Calculated properties

Formula, Space group, Functional, Result
calcium bismuth antimonide (Ca₅Bi₂Sb₂), #64, r2SCAN+rVV10, Bi 6s orbital occupancy per atom 1.8; DOS-weighted average of E − EF over occupied Bi 6s states -10.17 eV; Bi 6p orbital occupancy per atom 4.9; DOS-weighted average of E − EF over occupied Bi 6p states -1.54 eV; Sb 5s orbital occupancy per atom 1.8; DOS-weighted average of E − EF over occupied Sb 5s states -9.55 eV
BaIrGeBi, P4/nmm, r2SCAN+rVV10, Ge 4p orbital occupancy per atom 3.1; DOS-weighted average of E − EF over occupied Ge 4p states -3.42 eV; Bi 6s orbital occupancy per atom 1.8; DOS-weighted average of E − EF over occupied Bi 6s states -10.70 eV; Bi 6p orbital occupancy per atom 3.6; DOS-weighted average of E − EF over occupied Bi 6p states -2.37 eV
C₆H₁₄Mo₂N₂O₈S₄Zn, #4, r2SCAN+rVV10, Mo 4d orbital occupancy per atom 4.3; barycentre of the filled part of the Mo 4d band referenced to the valence band edge Ev -3.05 eV; C 2p orbital occupancy per atom 2.4; barycentre of the filled part of the C 2p band referenced to the valence band edge Ev -5.53 eV; O 2p orbital occupancy per atom 4.8; barycentre of the filled part of the O 2p band referenced to the valence band edge Ev -3.95 eV
zirconium iron silicide (Zr₄Fe₄Si₇), #139, DFT (r2SCAN), Zr 4d orbital occupancy per atom 3.2; DOS-weighted average of E − EF over occupied Zr 4d states -2.51 eV; Fe 3d orbital occupancy per atom 7.0; DOS-weighted average of E − EF over occupied Fe 3d states -2.47 eV; Si 3p orbital occupancy per atom 2.9; DOS-weighted average of E − EF over occupied Si 3p states -3.89 eV
C15H11I2MnN3, C2/c, r2SCAN+rVV10, Mn 3d orbital occupancy per atom 5.3; barycentre of the filled part of the Mn 3d band referenced to the valence band edge Ev -2.22 eV; C 2p orbital occupancy per atom 2.6; barycentre of the filled part of the C 2p band referenced to the valence band edge Ev -5.90 eV; N 2p orbital occupancy per atom 3.4; barycentre of the filled part of the N 2p band referenced to the valence band edge Ev -5.29 eV
Ba₆AsTe₂Cl₃, #12, r2SCAN+rVV10, Te 5s orbital occupancy per atom 1.8; DOS-weighted average of E − EF over occupied Te 5s states -11.76 eV; Te 5p orbital occupancy per atom 5.4; DOS-weighted average of E − EF over occupied Te 5p states -3.56 eV; Cl 3p orbital occupancy per atom 5.8; DOS-weighted average of E − EF over occupied Cl 3p states -6.56 eV
shandite-type Ni₃Sn₂S₂, #166, DFT (r2SCAN), S 3p orbital occupancy per atom 4.6; DOS-weighted average of E − EF over occupied S 3p states -4.73 eV
olivine-type lithium iron arsenate, -, r2SCAN+U, O 2p orbital occupancy per atom 5.1; barycentre of the filled part of the O 2p band referenced to the valence band edge Ev -4.37 eV
Ag₃Ru(NH₃)₆(CN)₆·2H₂O, #2, r2SCAN+rVV10, Ag 4d orbital occupancy per atom 9.7; barycentre of the filled part of the Ag 4d band referenced to the valence band edge Ev -3.11 eV; Ru 4d orbital occupancy per atom 6.5; barycentre of the filled part of the Ru 4d band referenced to the valence band edge Ev -1.68 eV; C 2p orbital occupancy per atom 2.6; barycentre of the filled part of the C 2p band referenced to the valence band edge Ev -3.76 eV
Rb2CaCu2Cl6, C2/m, r2SCAN+rVV10, Rb 4p orbital occupancy per atom 6.0; barycentre of the filled part of the Rb 4p band referenced to the valence band edge Ev -10.72 eV; Cu 3d orbital occupancy per atom 9.8; barycentre of the filled part of the Cu 3d band referenced to the valence band edge Ev -0.84 eV; Cl 3p orbital occupancy per atom 5.7; barycentre of the filled part of the Cl 3p band referenced to the valence band edge Ev -3.67 eV
SrCaPt2Ga4, Amm2, DFT (r2SCAN), Pt 5d orbital occupancy per atom 9.0; DOS-weighted average of E − EF over occupied Pt 5d states -3.73 eV; Ga 4s orbital occupancy per atom 1.3; DOS-weighted average of E − EF over occupied Ga 4s states -6.33 eV; Ga 4p orbital occupancy per atom 2.4; DOS-weighted average of E − EF over occupied Ga 4p states -2.98 eV
lead cadmium uranium oxide (Pb₂CdUO₆), #14, DFT (r2SCAN), Pb 6s orbital occupancy per atom 1.8; barycentre of the filled part of the Pb 6s band referenced to the valence band edge Ev -5.48 eV; Pb 6p orbital occupancy per atom 0.9; barycentre of the filled part of the Pb 6p band referenced to the valence band edge Ev -2.97 eV; Cd 4d orbital occupancy per atom 9.9; barycentre of the filled part of the Cd 4d band referenced to the valence band edge Ev -6.60 eV